r2SCAN on r2SCAN+rVV10 geometries predicts that 2H-MoSe2 (P63/mmc) with Re on 12.5% of the Mo sites (2.0×10²¹ cm⁻³) (bulk layered crystal, periodic array of neutral dopants, at the undoped r2SCAN+rVV10 lattice, no spin-orbit coupling) (remark: the same calculation in HSE06 missed its lab check; the sampled k-points may miss some valleys) has an optical effective mass of the conduction electrons of 0.664 m0 and a ħω_p of 2.05 eV.

HSE06 on r2SCAN geometries predicts that heavily arsenic-doped 3C-SiC (F-43m, doping concentration 3.0×10²¹ cm⁻³, 6.25% C-site substitution) (periodic array of neutral dopants, at the undoped r2SCAN lattice, no spin-orbit coupling) (remark: this method missed its lab check) has an optical effective mass of the conduction electrons of 0.379 m0 and a ħω_p of 3.32 eV.

LAK on r2SCAN geometries gives phosphorus-doped germanium (Fd-3m) with a substitutional dopant concentration of 8.1×10²⁰ cm⁻³ (1.85 at.%) (periodic array of neutral dopants, at the undoped r2SCAN lattice, no spin-orbit coupling, conduction band edge taken at L) (remark: the same calculation in HSE06 missed its lab check; the sampled k-points may miss some valleys) an optical effective mass of the conduction electrons of 0.197 m0 and a ħω_p of 2.38 eV.

LAK on r2SCAN geometries gives InGaZnO4 (R3m) with Hf on 25% of the Zn sites (3.1×10²¹ cm⁻³) (crystal with Ga and Zn in separate layers, periodic array of neutral dopants, at the undoped r2SCAN lattice, no spin-orbit coupling) (remark: the same calculation in HSE06 missed its lab check) an optical effective mass of the conduction electrons of 0.802 m0 and a ħω_p of 3.25 eV.

TASK on r2SCAN geometries predicts that hexagonal SiC (4H, P6₃mc) containing 7.6×10²⁰ N atoms/cm³ in place of 1.56% of the C atoms (periodic array of neutral dopants, site beside 4 Si (quasi-cubic), at the undoped r2SCAN lattice, site symmetry 3m, no spin-orbit coupling) (remark: the same calculation in HSE06 missed its lab check; another form is close in energy, and other methods may prefer it) has an optical effective mass of the conduction electrons of 0.404 m0 and a ħω_p of 1.61 eV.

LAK on r2SCAN geometries gives heavily antimony-doped 3C-SiC (F-43m, doping concentration 3.0×10²¹ cm⁻³, 6.25% C-site substitution) (periodic array of neutral dopants, at the undoped r2SCAN lattice, no spin-orbit coupling) (remark: the same calculation in HSE06 missed its lab check; the mass is rough, as the band is strongly mixed) an optical effective mass of the conduction electrons of 0.398 m0 and a ħω_p of 3.24 eV.

TASK on r2SCAN geometries gives SiGe (F-43m) with Bi replacing 1.56% of the Si atoms (3.7×10²⁰ cm⁻³) (ordered alloy, periodic array of neutral dopants, at the undoped r2SCAN lattice, no spin-orbit coupling) (remark: the same calculation in HSE06 missed its lab check; the mass is rough, as the band is strongly mixed) an optical effective mass of the conduction electrons of 0.348 m0 and a ħω_p of 1.20 eV.

DFT-r2SCAN predicts that InAs (F-43m) with Sn replacing 3.7% of the In atoms (6.6×10²⁰ cm⁻³) (periodic array of neutral dopants, at the undoped r2SCAN+rVV10 lattice, no spin-orbit coupling) (remark: the same calculation in HSE06 missed its lab check; the band is ill-defined at some k-points; the sampled k-points may miss some valleys) has an optical effective mass of the conduction electrons of 0.239 m0 and a ħω_p of 1.95 eV.

LAK on r2SCAN geometries gives InGaZnO4 (R3m) with Sn on 25% of the Ga sites (3.1×10²¹ cm⁻³) (crystal with Ga and Zn in separate layers, periodic array of neutral dopants, at the undoped r2SCAN lattice, no spin-orbit coupling) (remark: the same calculation in HSE06 missed its lab check) an optical effective mass of the conduction electrons of 0.676 m0 and a ħω_p of 2.50 eV.

TASK on r2SCAN geometries gives SnO<sub>2</sub> (tetragonal, P42/mnm) with 3.12% W occupancy of the Sn site (8.6×10²⁰ cm⁻³) (periodic array of neutral dopants, at the undoped r2SCAN lattice, no spin-orbit coupling) (remark: the same calculation in HSE06 missed its lab check; dopant states pin the Fermi level, so the carrier count is an estimate) an optical effective mass of the conduction electrons of 0.364 m0 and a ħω_p of 1.41 eV.

LAK on r2SCAN+rVV10 geometries gives 2H-MoS<sub>2</sub> (P63/mmc) doped on the Mo site to Re/(Re + Mo) = 12.5% (2.3×10²¹ cm⁻³) (bulk layered crystal, periodic array of neutral dopants, at the undoped r2SCAN+rVV10 lattice, no spin-orbit coupling) (remark: the same calculation in HSE06 missed its lab check; the sampled k-points may miss some valleys) an optical effective mass of the conduction electrons of 0.827 m0 and a ħω_p of 1.96 eV.

DFT-r2SCAN predicts that InGaZnO<sub>4</sub> (space group R3m) doped with 1.4×10²¹ cm⁻³ Nb on 11.1% of the In sites (crystal with Ga and Zn in separate layers, periodic array of neutral dopants, at the undoped r2SCAN lattice, site symmetry m, no spin-orbit coupling) (remark: the same calculation in HSE06 missed its lab check; another form is close in energy, and other methods may prefer it; the mass is rough, as the band is strongly mixed) has an optical effective mass of the conduction electrons of 0.589 m0 and a ħω_p of 1.79 eV.

HSE06 on r2SCAN geometries predicts that GaAs (F-43m) with Se replacing 3.7% of the As atoms (8.1×10²⁰ cm⁻³) (periodic array of neutral dopants, at the undoped r2SCAN lattice, no spin-orbit coupling) (remark: this method missed its lab check; the sampled k-points may miss some valleys) has an optical effective mass of the conduction electrons of 0.211 m0 and a ħω_p of 2.31 eV.

TASK on r2SCAN geometries predicts that SnO<sub>2</sub> (tetragonal, P42/mnm) with 3.12% Ta occupancy of the Sn site (8.6×10²⁰ cm⁻³) (periodic array of neutral dopants, at the undoped r2SCAN lattice, no spin-orbit coupling) (remark: the same calculation in HSE06 missed its lab check) has an optical effective mass of the conduction electrons of 0.409 m0 and a ħω_p of 1.71 eV.

HSE06 on r2SCAN geometries gives phosphorus-doped germanium (Fd-3m) with a substitutional dopant concentration of 3.4×10²⁰ cm⁻³ (0.781 at.%) (periodic array of neutral dopants, at the undoped r2SCAN lattice, no spin-orbit coupling, conduction band edge taken at L) (remark: this method missed its lab check; the mass is rough, as the band is strongly mixed; the sampled k-points may miss some valleys) an optical effective mass of the conduction electrons of 0.152 m0 and a ħω_p of 1.76 eV.

TASK on r2SCAN geometries gives ZnO (space group P63mc) doped with 1.2×10²¹ cm⁻³ Mo (2.78% of the Zn sublattice) (periodic array of neutral dopants, at the undoped r2SCAN lattice, site symmetry 3m, no spin-orbit coupling) (remark: the same calculation in HSE06 missed its lab check; the mass is rough, as the band is strongly mixed; dopant states pin the Fermi level, so the carrier count is an estimate) an optical effective mass of the conduction electrons of 0.602 m0 and a ħω_p of 2.15 eV.

LAK on r2SCAN geometries predicts that SnO2 (P42/mnm) with H on 1.56% of the O sites (8.6×10²⁰ cm⁻³) (periodic array of neutral dopants, at the undoped r2SCAN lattice, no spin-orbit coupling) (remark: the same calculation in HSE06 missed its lab check) has an optical effective mass of the conduction electrons of 0.456 m0 and a ħω_p of 1.61 eV.

LAK on r2SCAN geometries predicts that hexagonal ZnO (P63mc) in which Nb substitutes for 2.08% of the Zn (dopant concentration 8.8×10²⁰ cm⁻³) (periodic array of neutral dopants, at the undoped r2SCAN lattice, site symmetry m, no spin-orbit coupling) (remark: the same calculation in HSE06 missed its lab check; another form is close in energy, and other methods may prefer it) has an optical effective mass of the conduction electrons of 0.533 m0 and a ħω_p of 2.14 eV.

LAK on r2SCAN geometries predicts that bismuth-doped silicon (Fd-3m) with a substitutional dopant concentration of 7.7×10²⁰ cm⁻³ (1.56 at.%) (periodic array of neutral dopants, at the undoped r2SCAN lattice, no spin-orbit coupling) (remark: the same calculation in HSE06 missed its lab check; the mass is rough, as the band is strongly mixed) has an optical effective mass of the conduction electrons of 0.382 m0 and a ħω_p of 1.67 eV.

HSE06 on r2SCAN geometries gives SiGe (F-43m) with Bi replacing 3.12% of the Si atoms (7.3×10²⁰ cm⁻³) (ordered alloy, periodic array of neutral dopants, at the undoped r2SCAN lattice, no spin-orbit coupling) (remark: this method missed its lab check; the mass is rough, as the band is strongly mixed) an optical effective mass of the conduction electrons of 0.380 m0 and a ħω_p of 1.63 eV.

TASK on r2SCAN geometries gives GaAs (F-43m) with Sn replacing 3.12% of the Ga atoms (6.9×10²⁰ cm⁻³) (periodic array of neutral dopants, at the undoped r2SCAN lattice, no spin-orbit coupling) (remark: the same calculation in HSE06 missed its lab check; the mass is rough, as the band is strongly mixed; the sampled k-points may miss some valleys) an optical effective mass of the conduction electrons of 0.230 m0 and a ħω_p of 2.03 eV.

HSE06 on r2SCAN geometries gives SnO2 (P42/mnm) with As on 4.17% of the Sn sites (1.1×10²¹ cm⁻³) (periodic array of neutral dopants, at the undoped r2SCAN lattice, no spin-orbit coupling) (remark: this method missed its lab check) an optical effective mass of the conduction electrons of 0.393 m0 and a ħω_p of 2.01 eV.

HSE06 on r2SCAN geometries predicts that InGaZnO<sub>4</sub> (space group R3m) doped with 3.1×10²¹ cm⁻³ Zr on 25% of the Zn sites (crystal with Ga and Zn in separate layers, periodic array of neutral dopants, at the undoped r2SCAN lattice, no spin-orbit coupling) (remark: this method missed its lab check) has an optical effective mass of the conduction electrons of 0.734 m0 and a ħω_p of 3.39 eV.

LAK on r2SCAN geometries predicts that ZnO (P63mc) with Ge on 2.78% of the Zn sites (1.2×10²¹ cm⁻³) (periodic array of neutral dopants, at the undoped r2SCAN lattice, no spin-orbit coupling) (remark: the same calculation in HSE06 missed its lab check) has an optical effective mass of the conduction electrons of 0.568 m0 and a ħω_p of 2.39 eV.